Q: What does SCAN give for MgCdZnSe3 (P3m1)?
A: The hole effective mass m_h* harmonically averaged over directions is 0.367 mₑ.

Q: What does vdW-DF3-opt1 give for ordered Cd0.25Zn0.75Te0.5Se0.5 (Amm2)?
A: The hole effective mass m_h* harmonically averaged over directions is 0.164 mₑ.

Q: What does PBEsol give for CdK2SiS4 (I-42m)?
A: The hole effective mass m_h* harmonically averaged over directions is 1.470 mₑ, the G_H is 13.80 GPa, the E_VRH is 35.61 GPa, the elastic tensor component C11 is 49.50 GPa and the elastic tensor component C12 is 13.19 GPa.

Q: What does rev-vdW-DF2 give for HfKCsF6 (P312) (remark: doubtful)?
A: The hole effective mass m_h* harmonically averaged over directions is 3.777 mₑ.

Q: What does vdW-DF-C09 give for Cu2LiTlBr4 (I222)?
A: The hole effective mass m_h* harmonically averaged over directions is 1.000 mₑ.

Q: What does AM05 give for CdZn3S3Se (R3m)?
A: The hole effective mass m_h* harmonically averaged over directions is 0.368 mₑ.

Task: estimate the r2SCAN+SOC result for Rb6Au4BrCl (I4/mmm).
Answer: hole effective mass m_h* harmonically averaged over directions 0.326 mₑ

Q: What does PBEsol give for HgNa2GeSe4 (I-42m)?
A: The hole effective mass m_h* harmonically averaged over directions is 0.806 mₑ, the G_H is 11.31 GPa, the E_VRH is 29.95 GPa, the elastic tensor component C11 is 37.92 GPa and the elastic tensor component C12 is 25.93 GPa.